First-principles data

AgIr(SO4)2 (space group C2/m) by r2SCANh => heat of formation -1.12 eV per atom
AlB2-type CaSi2 (space group P6/mmm) by DFT (r2SCAN) => density ρ 2.62 g/cm3, energy above the convex hull of competing phases 94 meV/atom, cohesive energy per atom 4.14 eV per atom, Fermi-level density of states 0.51 per eV per atom; vs experimental value: CaSi2 (R-3m): density 2.5 g/cm³ (298 K)
intermetallic V2WMo(221) (space group Fm-3m) by DFT (r2SCAN) => γ_surf 3.24 J/m²
Ag4Ir3Re(SO4)8 (space group P-1) by DFT (r2SCAN) (remark: the magnetic order is undecided) => magnetic moment 0.04 Bohr magnetons per atom